Computed values

the reaction Ru(EtCp)2* → Ru(cyclo[C(CH2CH3)CCHCHCH])(EtCp)* + H* on Ru(10-15) precovered with 1.2 (EtCp) per nm² (1.69 nm² cell) was studied in optB88-vdW//rev-vdW-DF2 (remark: the same calculation in rev-vdW-DF2 missed its lab check on clean surfaces' barriers), where its energy of the transition state relative to the gas-phase reactant equals -1.99 eV and its energy of the transition state less that on the clean surface, both relative to the gas equals 0.42 eV. Within RPBE//rev-vdW-DF2, the decomposition of surface-bound MoO2Cl2 to surface-bound MoO2Cl and Cl on Mo(110) already carrying 8.0 Cl adatoms per nm² (slab cell with a surface area of 1.12 nm²) (remark: the layer rearranges into a higher form than its reference, and a lower one may exist) is found to have an energy of the transition state relative to the gas-phase reactant of 1.70 eV and an energy of the transition state less that on the clean surface, both relative to the gas of 4.09 eV.